Calculated properties

compound & space group & case & method & remark & result \\
\hline
BeHgGeSe4 & I-4 & antimony substituting for germanium (Sb(Ge)), sublattice concentration 1/5 & BLYP & doubtful: it includes the strain energy of another functional's geometry & energy of substitution 0.83 eV \\
MgIn2HfO6 & R3 & neutral hydrogen in an interstitial position (H(i)), vs. pure elements, 40 atoms/cell & r2SCAN & - & energy of formation 1.80 eV \\